Calculated properties

amorphous phase of In-Ga-Zn-O with 3:1:2 cation stoichiometry, O atom (bonded to 3 In and 1 Zn; 3.80 Å from the defect) at interstitial H (charge -1; as H on metal; nearest metals Zn at 1.8 Å, In at 1.9 Å, In at 2.8 Å, Zn at 3.1 Å and Ga at 3.3 Å); r²SCAN (remark: not checked against measurements; a learned potential made the glass; usually not the lowest form at this charge; without the cell's charged background, about 0.2 eV higher per unit of positive charge; with the core hole its sign may differ); initial-state O 1s binding-energy shift (relative to its element's mean in the defect-free film): 0.20 eV; initial-state O 1s binding-energy shift (relative to the same atom without the defect): -0.05 eV
isolated Ga⁰–Ge⁰ atom pair, lowest-lying state found, measured from the free-atom dissociation limit; scalar-relativistic CCSD(T) (remark: not checked against measurements); interaction energy (2.2 Å apart): -1.946 eV
outward diffusion of N at the Mo(111) surface, 1.9 N atoms/nm², from its most stable site 2.15 to 4.3 Å deep to that up to 2.15 Å deep; BEEF-vdW on rescaled rev-vdW-DF2 geometries; overall barrier (without zero-point energy): 1.10 eV
F/Cu(110) (fcc) with one F adatom per cell, slab cell with in-plane area A = 108 Å^2; LAK + Boltzmann transport (remark: the same calculation in r2SCAN missed its lab check); diffuseness 1 - p of electron scattering (share of drift momentum lost, 0 if specular): 0.193; added resistivity times thickness per surface of a thick film (averaged over current directions): 2.55 μΩ cm nm; added resistivity times thickness per surface of a thick film (current along [1-10]): 1.78 μΩ cm nm; added resistivity times thickness per surface of a thick film (current along [001]): 3.33 μΩ cm nm; diffuse-scattering cross-section per defect: 9.0 Å²; rise in resistivity times thickness over the clean surface's, scaled to one defect per nm²: 1.19 μΩ cm nm
single-layer MoS2, one impact of a neutral 15 eV Ar atom, incident along the normal, aimed at a point 0.1 Å from the highest Mo atom, on a line that passes 1.77 Å from S at the top and 1.80 Å from S at the top, slab at 0 K, depths below the host's highest atom, negative above it; r2SCAN molecular dynamics (remark: one trajectory, not a mean); kinetic energy of the projectile (at 1.3 fs): 15.02 eV; kinetic energy of the projectile (at 8.9 fs): 14.86 eV; kinetic energy of the projectile (at 16.7 fs): 13.73 eV; kinetic energy of the projectile (at 25.1 fs): 9.40 eV; kinetic energy of the projectile (at 31.5 fs): 4.66 eV; kinetic energy of the projectile (at 43.4 fs): 0.19 eV
amorphous InGaZnO4 of low density (5.53 g/cm³), Zn atom (bonded to 4 O; 3.76 Å from the defect) at an O vacancy holding one H (charge +1; as H on metal; the missing O was bonded to 1 Ga and 3 Zn; nearest metals Ga at 1.9 Å, Zn at 2.1 Å, Zn at 2.7 Å, Zn at 3.3 Å and Zn at 3.4 Å); r²SCAN (remark: such values missed their lab check; a learned potential made the glass; the sign means little, as η is near 1); quadrupole coupling C_Q of ⁶⁷Zn: 26.2 MHz; field-gradient asymmetry η: 0.93
Al–Y co-doped polar o-phase Hf0.5Zr0.5O2 (Pca2_1) with Al on 6.25% and Y on 6.25% of cation sites, compensated by vacancies on 3.12% of O sites, unstressed, one Hf14Zr14Al2Y2O62 special quasi-random structure, single-domain, long axis labelled 1, positive 3 along the polarization relative to the fluorite parent phase; r²SCAN (remark: not checked against measurements); elastic constant C11: 315 GPa; elastic constant C22: 378 GPa; elastic constant C33: 371 GPa; elastic constant C23: 130 GPa; elastic constant C13: 107 GPa; elastic constant C12: 136 GPa
θ-TaN(0001), with a full layer of NH in the places of the next N, surface Ta atom (bonded to 6 N; 1.2 Å below the surface's top heavy atom; one of 12 alike); RPBE ΔSCF on r2SCAN+rVV10 geometries (remark: its lab check passed, but had no case like this; an idealized termination; the slab is probably too thin, so it may be 0.4 eV off); core-level Ta 4f7/2 binding-energy shift (relative to the substrate's own line): -1.19 eV
clean GaN(0001) with N adatoms, reaction 2 N (adatoms) → N2(g) (desorption of a group V dimer) at two adatoms in neighbouring hollows (bare N and bare N), not counting the cost of moving one adatom there from the 2×2 pattern, 1.05 nm² cell; transition-state theory on rev-vdW-DF2//r2SCAN+rVV10 (remark: not checked against measurements; a spin crossing wasn't calculated; its electronic state is in doubt); log10 of the rate constant of crossing the barrier in s⁻¹ (700 °C): 1.9; log10 of the rate constant of crossing the barrier in s⁻¹ (900 °C): 3.9; log10 of the rate constant of crossing the barrier in s⁻¹ (1100 °C): 5.4
the gas-phase dissociative ionization e⁻ + 1-C6H12 → CH2CHCH2CH2CH2⁺ (rearranged) + CH3 + 2 e⁻, parent molecule: 1-hexene; r2SCAN-D4//ωB97X-D3(BJ); thermochemical threshold energy at 0 K: 10.20 eV
reaction [Ni(H2O)6]²⁺ + C7H3NO4²⁻ ⇌ [Ni(C7H3NO4)(H2O)3] + 3 H2O in aqueous solution, ligand, in any protonation state: dipicolinate; r2SCAN-D4/SMD//B3LYP-D4 with no outer waters (remark: the same calculation in ωB97M-V/SMD missed its lab check; the method's mean absolute error on like measurements is 8.8 log units); log10 of the binding constant at 25 °C: 21.2
Si(001)-(2×1):H surface with SB steps of the nonrebonded type, bare only at the reaction site, reaction SiCl4(g) → SiCl3* + Cl* (dissociative adsorption) at two neighbouring atoms of a step's edge (bare Si and bare Si), A = 4.73 nm² per surface cell; transition-state theory on HSE06-D3(BJ)//r2SCAN+rVV10 (remark: r2SCAN+rVV10 missed its lab check on barriers; a spin crossing wasn't calculated); log10 of the rate of crossing the barrier in s⁻¹ (from the gas at 1 Torr, per free site, 400 °C): -0.8; log10 of the rate of crossing the barrier in s⁻¹ (from the gas at 1 Torr, per free site, 600 °C): -0.1; log10 of the rate of crossing the barrier in s⁻¹ (from the gas at 1 Torr, per free site, 800 °C): 0.4; log10 of the rate of crossing the barrier in s⁻¹ (from the gas at 1 Torr, per free site, 1000 °C): 0.8; log10 of the rate constant of crossing the barrier in s⁻¹ (from the adsorbed state, 400 °C): 6.3; log10 of the rate constant of crossing the barrier in s⁻¹ (from the adsorbed state, 600 °C): 7.7